{"compound": "LiMnAs", "space_group": "P4/nmm", "method": "r2SCAN+rVV10", "electron density-of-states effective mass [m_0]": 1.23, "minimum directional electron effective mass [m_0]": 0.61, "largest principal value of the conduction-band effective mass tensor [m_0]": 0.82, "energy separation to the next conduction band at the CBM [eV]": 0.00, "hole density-of-states effective mass [m_0]": 2.25, "smallest principal effective mass of holes [m_0]": 0.65}
{"compound": "Cs₂AgPBr₆", "space_group": "Fm3̄m", "method": "r2SCAN+rVV10", "electron density-of-states effective mass [m_0]": 0.64, "minimum directional electron effective mass [m_0]": 0.26, "largest principal value of the conduction-band effective mass tensor [m_0]": 0.26, "energy separation to the next conduction band at the CBM [eV]": 2.60, "hole density-of-states effective mass [m_0]": 1.02, "smallest principal effective mass of holes [m_0]": 0.35}
{"compound": "YHS", "space_group": "P6̄m2", "method": "r2SCAN+D4", "electron density-of-states effective mass [m_0]": 0.33, "closest approach in energy of the next band to the lowest conduction band in the vicinity of the CBM [eV]": 1.99, "minimum directional electron effective mass [m_0]": 0.26, "largest principal value of the conduction-band effective mass tensor [m_0]": 0.55, "energy separation to the next conduction band at the CBM [eV]": 2.46, "hole density-of-states effective mass [m_0]": 0.35}
{"compound": "Na2MgSn", "space_group": "P63/mmc", "method": "r2SCAN+rVV10", "electron density-of-states effective mass [m_0]": 0.40, "minimum directional electron effective mass [m_0]": 0.23, "largest principal value of the conduction-band effective mass tensor [m_0]": 0.34, "energy separation to the next conduction band at the CBM [eV]": 3.06, "hole density-of-states effective mass [m_0]": 2.39, "smallest principal effective mass of holes [m_0]": 0.35}
{"compound": "grumiplucite (Bi₂HgS₄)", "method": "r2SCAN+D4", "electron density-of-states effective mass [m_0]": 0.31, "closest approach in energy of the next band to the lowest conduction band in the vicinity of the CBM [eV]": 0.50, "minimum directional electron effective mass [m_0]": 0.24, "largest principal value of the conduction-band effective mass tensor [m_0]": 0.54, "energy separation to the next conduction band at the CBM [eV]": 0.58, "hole density-of-states effective mass [m_0]": 0.78}
{"compound": "CaZn2O3", "space_group": "R3m", "method": "r²SCAN", "electron density-of-states effective mass [m_0]": 0.317, "minimum directional electron effective mass [m_0]": 0.296, "largest principal value of the conduction-band effective mass tensor [m_0]": 0.399, "energy separation to the next conduction band at the CBM [eV]": 2.58, "hole density-of-states effective mass [m_0]": 4.591, "smallest principal effective mass of holes [m_0]": 3.043}
{"compound": "Si7O13", "space_group": "P21", "method": "r²SCAN", "electron density-of-states effective mass [m_0]": 1.11, "minimum directional electron effective mass [m_0]": 0.62, "largest principal value of the conduction-band effective mass tensor [m_0]": 16, "energy separation to the next conduction band at the CBM [eV]": 0.56, "hole density-of-states effective mass [m_0]": 1.40, "smallest principal effective mass of holes [m_0]": 0.46}
{"compound": "InSn₂Ta₃O₁₀", "space_group": "P4/mmm", "method": "r²SCAN", "electron density-of-states effective mass [m_0]": 1.66, "minimum directional electron effective mass [m_0]": 0.39, "energy separation to the next conduction band at the CBM [eV]": 0.00, "hole density-of-states effective mass [m_0]": 1.07, "smallest principal effective mass of holes [m_0]": 0.43, "highest hole effective mass in any crystal direction [m_0]": 2.55}
{"compound": "alpha-NaFeO2-type SrHfN₂", "method": "r2SCAN+rVV10", "electron density-of-states effective mass [m_0]": 0.76, "minimum directional electron effective mass [m_0]": 0.27, "largest principal value of the conduction-band effective mass tensor [m_0]": 0.29, "energy separation to the next conduction band at the CBM [eV]": 4.86, "hole density-of-states effective mass [m_0]": 0.93, "smallest principal effective mass of holes [m_0]": 0.43}
{"compound": "BiHgO₂I", "space_group": "P4mm", "method": "r²SCAN", "electron density-of-states effective mass [m_0]": 0.64, "minimum directional electron effective mass [m_0]": 0.33, "largest principal value of the conduction-band effective mass tensor [m_0]": 2.87, "energy separation to the next conduction band at the CBM [eV]": 1.63, "hole density-of-states effective mass [m_0]": 4.31, "smallest principal effective mass of holes [m_0]": 0.94}
{"compound": "Te₂S", "space_group": "C2", "method": "r²SCAN", "electron density-of-states effective mass [m_0]": 0.42, "minimum directional electron effective mass [m_0]": 0.30, "largest principal value of the conduction-band effective mass tensor [m_0]": 0.83, "energy separation to the next conduction band at the CBM [eV]": 0.48, "hole density-of-states effective mass [m_0]": 2.12, "smallest principal effective mass of holes [m_0]": 0.21}
{"compound": "SrZrN2", "space_group": "P4/nmm", "method": "r²SCAN", "electron density-of-states effective mass [m_0]": 1.09, "minimum directional electron effective mass [m_0]": 0.25, "energy separation to the next conduction band at the CBM [eV]": 0.93, "hole density-of-states effective mass [m_0]": 1.83, "smallest principal effective mass of holes [m_0]": 0.48, "highest hole effective mass in any crystal direction [m_0]": 4.86}
{"compound": "AgCrS₂", "space_group": "R3m", "method": "r2SCAN+rVV10", "electron density-of-states effective mass [m_0]": 2.60, "minimum directional electron effective mass [m_0]": 0.66, "largest principal value of the conduction-band effective mass tensor [m_0]": 0.87, "energy separation to the next conduction band at the CBM [eV]": 0.60, "hole density-of-states effective mass [m_0]": 2.79, "smallest principal effective mass of holes [m_0]": 1.44}
{"compound": "Ca₂ZnWO₆", "space_group": "P2₁/c", "method": "r²SCAN", "electron density-of-states effective mass [m_0]": 3.82, "minimum directional electron effective mass [m_0]": 1.81, "largest principal value of the conduction-band effective mass tensor [m_0]": 5.48, "energy separation to the next conduction band at the CBM [eV]": 0.17, "hole density-of-states effective mass [m_0]": 2.97, "smallest principal effective mass of holes [m_0]": 1.92}
{"compound": "MgMnBr6", "space_group": "R-3", "method": "r2SCAN+rVV10", "electron density-of-states effective mass [m_0]": 3.76, "minimum directional electron effective mass [m_0]": 1.25, "largest principal value of the conduction-band effective mass tensor [m_0]": 2.09, "energy separation to the next conduction band at the CBM [eV]": 0.31, "hole density-of-states effective mass [m_0]": 1.23, "smallest principal effective mass of holes [m_0]": 0.51}
{"compound": "Sr₃Mn₄Hg₂P₆", "space_group": "C2/m", "method": "r2SCAN+rVV10", "electron density-of-states effective mass [m_0]": 2.39, "minimum directional electron effective mass [m_0]": 1.01, "largest principal value of the conduction-band effective mass tensor [m_0]": 1.64, "energy separation to the next conduction band at the CBM [eV]": 0.02, "hole density-of-states effective mass [m_0]": 0.58, "smallest principal effective mass of holes [m_0]": 0.16}
{"compound": "rock-salt TlBr", "space_group": "Fm-3m", "method": "r2SCAN+rVV10", "electron density-of-states effective mass [m_0]": 0.80, "minimum directional electron effective mass [m_0]": 0.33, "largest principal value of the conduction-band effective mass tensor [m_0]": 0.33, "energy separation to the next conduction band at the CBM [eV]": 2.16, "hole density-of-states effective mass [m_0]": 1.02, "smallest principal effective mass of holes [m_0]": 0.42, "observed": "TlBr (Pm-3m): electron mass = 0.52 m_e (polaron mass, low temperature, cyclotron resonance); TlBr (cubic, Pm-3m): hole mass = 0.7 m_e (polaron)"}
{"compound": "Al₂S₃", "space_group": "R3̄c", "method": "r2SCAN+rVV10", "electron density-of-states effective mass [m_0]": 0.76, "minimum directional electron effective mass [m_0]": 0.38, "largest principal value of the conduction-band effective mass tensor [m_0]": 0.55, "energy separation to the next conduction band at the CBM [eV]": 1.01, "hole density-of-states effective mass [m_0]": 2.87, "smallest principal effective mass of holes [m_0]": 0.82}
{"compound": "Ruddlesden–Popper Cs₂SnI₂Cl₂", "method": "r2SCAN+rVV10", "electron density-of-states effective mass [m_0]": 0.76, "minimum directional electron effective mass [m_0]": 0.25, "largest principal value of the conduction-band effective mass tensor [m_0]": 2.77, "energy separation to the next conduction band at the CBM [eV]": 0.12, "hole density-of-states effective mass [m_0]": 0.85, "smallest principal effective mass of holes [m_0]": 0.18}
{"compound": "CaSc2O4", "space_group": "Pnma", "method": "r²SCAN", "electron density-of-states effective mass [m_0]": 1.14, "minimum directional electron effective mass [m_0]": 0.65, "largest principal value of the conduction-band effective mass tensor [m_0]": 1.97, "energy separation to the next conduction band at the CBM [eV]": 0.51, "hole density-of-states effective mass [m_0]": 2.79, "smallest principal effective mass of holes [m_0]": 1.44}
{"compound": "NaAgBr₂", "space_group": "P4/mmm", "method": "r2SCAN+rVV10", "electron density-of-states effective mass [m_0]": 0.25, "minimum directional electron effective mass [m_0]": 0.25, "largest principal value of the conduction-band effective mass tensor [m_0]": 0.27, "energy separation to the next conduction band at the CBM [eV]": 3.07, "hole density-of-states effective mass [m_0]": 2.31, "smallest principal effective mass of holes [m_0]": 0.39}
{"compound": "AgAlP2S6", "space_group": "C2", "method": "r²SCAN", "electron density-of-states effective mass [m_0]": 0.46, "minimum directional electron effective mass [m_0]": 0.35, "largest principal value of the conduction-band effective mass tensor [m_0]": 0.92, "energy separation to the next conduction band at the CBM [eV]": 1.04, "hole density-of-states effective mass [m_0]": 1.04, "smallest principal effective mass of holes [m_0]": 0.52}
{"compound": "CdIn₂Se₄", "space_group": "I4̄2m", "method": "r2SCAN+rVV10", "electron density-of-states effective mass [m_0]": 0.14, "minimum directional electron effective mass [m_0]": 0.14, "largest principal value of the conduction-band effective mass tensor [m_0]": 0.16, "energy separation to the next conduction band at the CBM [eV]": 1.80, "hole density-of-states effective mass [m_0]": 1.67, "smallest principal effective mass of holes [m_0]": 0.58, "observed": "CdIn2Se4 (α, P-42m): electron mass = 0.15 m_e (300 K, thermoelectric power)"}
{"compound": "SrSn₃S₄", "space_group": "R3m", "method": "r2SCAN+rVV10", "electron density-of-states effective mass [m_0]": 1.62, "minimum directional electron effective mass [m_0]": 0.62, "largest principal value of the conduction-band effective mass tensor [m_0]": 0.67, "energy separation to the next conduction band at the CBM [eV]": 0.31, "hole density-of-states effective mass [m_0]": 0.52, "smallest principal effective mass of holes [m_0]": 0.30}